Calculated properties

When Cl on O's site next to a vacancy of Al in alpha-Al2O3 (space group R-3c) (charge +1, spin 1/2, about C1 symmetry, nucleus: O with 3 Al at 1.88 to 1.92 Å, with the most spin) is calculated with HSE06 (remark: the ground state is unsure), the smallest-magnitude principal value of the ¹⁷O hyperfine tensor is 35.3 MHz, the ¹⁷O principal hyperfine coupling constant (middle by magnitude) is 35.8 MHz, the ¹⁷O A-tensor eigenvalue of largest magnitude is -291 MHz and the core-polarization contribution to the ¹⁷O isotropic hyperfine coupling constant is 91.4 MHz.
We ran HSE06 on the C_{O} defect in ferroelectric orthorhombic hafnium oxide (charge +1, spin 1/2, on the O site with 4 Hf at a mean 2.18 Å, about C1 symmetry, nucleus: O with 4 Hf at 2.14 to 2.22 Å, 2.78 Å from the atom with the most spin) (remark: the electron may be partly the host's own) and found that its smallest-magnitude principal value of the ¹⁷O hyperfine tensor is -5.14 MHz, its ¹⁷O principal hyperfine coupling constant (middle by magnitude) is -5.25 MHz, its ¹⁷O A-tensor eigenvalue of largest magnitude is -13.7 MHz and its core-polarization contribution to the ¹⁷O isotropic hyperfine coupling constant is 2.01 MHz.
We ran HSE06 on the Mg_{Zn}–Va_{Zn} complex in wurtzite zinc oxide (charge +1, spin 3/2, about Cs symmetry, nucleus: O with 3 Zn at 2.00 to 2.01 Å, with the most spin, mean of 2 alike) and found that its smallest-magnitude principal value of the ¹⁷O hyperfine tensor is 23.5 MHz, its ¹⁷O principal hyperfine coupling constant (middle by magnitude) is 23.5 MHz, its ¹⁷O A-tensor eigenvalue of largest magnitude is -100 MHz and its core-polarization contribution to the ¹⁷O isotropic hyperfine coupling constant is 35.6 MHz.
When the N_{O} defect in anatase titanium dioxide (space group I4₁/amd, no. 141) (charge 0, spin 1/2, about C2v symmetry, nucleus: O with 3 Ti at 1.92 to 2.00 Å, 4.07 Å from the atom with the most spin) is calculated with HSE06 (remark: this charge is never the stable one), the smallest-magnitude principal value of the ¹⁷O hyperfine tensor is 1.34 MHz, the ¹⁷O principal hyperfine coupling constant (middle by magnitude) is 1.54 MHz, the ¹⁷O A-tensor eigenvalue of largest magnitude is 1.71 MHz and the core-polarization contribution to the ¹⁷O isotropic hyperfine coupling constant is -0.18 MHz.
When N on O's site in alpha-quartz GeO2 (space group P3121) (charge 0, spin 1/2, about C1 symmetry, nucleus: O with 2 Ge at 1.74 to 1.75 Å, 2.84 Å from the atom with the most spin) is calculated with HSE06, the smallest-magnitude principal value of the ¹⁷O hyperfine tensor is 1.98 MHz, the ¹⁷O principal hyperfine coupling constant (middle by magnitude) is 2.42 MHz, the ¹⁷O A-tensor eigenvalue of largest magnitude is -5.39 MHz and the core-polarization contribution to the ¹⁷O isotropic hyperfine coupling constant is 1.65 MHz.
When the N_{O} defect in sinoite (disilicon dinitride oxide) (charge +1, spin 1, about Cs symmetry, nucleus: O with 2 Si at 1.62 to 1.63 Å, 5.18 Å from the atom with the most spin, mean of 2 alike) is calculated with HSE06 (remark: HSE06, which gave the structure, may spread the hole too far), the smallest-magnitude principal value of the ¹⁷O hyperfine tensor is -1.10 MHz, the ¹⁷O principal hyperfine coupling constant (middle by magnitude) is -1.17 MHz, the ¹⁷O A-tensor eigenvalue of largest magnitude is -2.20 MHz and the core-polarization contribution to the ¹⁷O isotropic hyperfine coupling constant is 0.23 MHz.
We ran HSE06 on a vacancy of O next to a vacancy of O in cubic Y2O3 (space group Ia-3) (charge -1, spin 1/2, about C2 symmetry, nucleus: O with 4 Y at 2.22 to 2.32 Å, 4.58 Å from the atom with the most spin, mean of 2 alike) and found that its smallest-magnitude principal value of the ¹⁷O hyperfine tensor is -3.58 MHz, its ¹⁷O principal hyperfine coupling constant (middle by magnitude) is -4.01 MHz, its ¹⁷O A-tensor eigenvalue of largest magnitude is -6.28 MHz and its core-polarization contribution to the ¹⁷O isotropic hyperfine coupling constant is 0.59 MHz.
We ran HSE06 on the Va_{O} defect in hafnon (hafnium silicate) (charge -1, spin 1/2, about Cs symmetry, nucleus: O with 1 Si at 1.69 Å and 2 Hf at 2.09 to 2.23 Å, 3.94 Å from the atom with the most spin, mean of 2 alike) (remark: this charge is never the stable one) and found that its smallest-magnitude principal value of the ¹⁷O hyperfine tensor is -9.61 MHz, its ¹⁷O principal hyperfine coupling constant (middle by magnitude) is -9.92 MHz, its ¹⁷O A-tensor eigenvalue of largest magnitude is -14.4 MHz and its core-polarization contribution to the ¹⁷O isotropic hyperfine coupling constant is 0.79 MHz.